First-principles data

| Crystal | Space group | System | Functional | Volume per atom [A^3/atom] |
|---|---|---|---|---|
| β-Nb2N | - | -2.4% biaxial strain in the (0001) plane | PET-OMat-S (machine-learned potential) | 13.5 |
| In2GaAl3N6 | P3m1 | at 5 GPa | PET-MAD-S 1.6 (machine-learned potential) | 11.9 |
| Li2La2Ti3Se10 | I4/mmm | at 4 GPa | PET-OMAD-S (machine-learned potential) | 20.4 |
| NbFeSb | F-43m | - | PET-OMat-S (machine-learned potential) | 17.7 |